Within SevenNet-l3i5 (machine-learned potential), AlPO4 (Cmcm) is found to have a formation energy of -2.56 eV per atom. Experiment gives AlPO4 (phase not stated) a formation enthalpy of -1733.8 kJ/mol (single crystal, 298 K).
Sr2AgBi (P4/mmm) (started as P4/mmm (form 2)) was studied in GGA-PBEsol, where its formation energy equals -0.58 eV per atom.
Within HSE, Eu3ScPt4 (P4/mmm) is found to have a formation energy of -0.97 eV per atom.
Within DFT-LDA, Ga5Al2P3Sb4 (R3m) is found to have a formation energy of -0.23 eV per atom.